reaction Ru(cod)(CO)3* → Ru(CO)3* + cod* on Ru(0001) precovered with 1.3 cod per nm², 1.59 nm² cell, cod: 1,5-cyclooctadiene; harmonic transition-state theory on rev-vdW-DF2 (remark: this method missed its lab check on clean surfaces' barriers; an adsorbed state may be short-lived; only an estimate, as no saddle converged; may be too fast, as any rise to the separated fragments isn't counted); log10 k$_{f}$(200 °C) in s⁻¹: -14.1; log10 k$_{f}$(300 °C) in s⁻¹: -8.8; log10 k$_{f}$(400 °C) in s⁻¹: -5.1
elementary step MoO(CH$_{2}$CHCH$_{2}$)* + * → Mo(CH$_{2}$CHCH$_{2}$)* + O* on Mo(111); harmonic transition-state theory on rev-vdW-DF2 (remark: this method missed its lab check on barriers); log10 k$_{f}$(200 °C) in s⁻¹: 5.3; log10 k$_{f}$(300 °C) in s⁻¹: 6.8; log10 k$_{f}$(400 °C) in s⁻¹: 7.8; log10 of the site-normalized backward rate constant in s⁻¹ at unit coverages, 300 °C: 7.8